InCuPdHf in F-43m | DFT (PBEsol) | frequency of the lowest Γ-point optical mode (negative values denote imaginary frequencies): 114.5 1/cm | λep: 0.347 | electronic MFP λe (T = 300 K): 6.525 nm
Au2Pt in Cmcm | DFT-LDA | density of states within about 0.2 eV of the Fermi energy: 0.394 states/eV per atom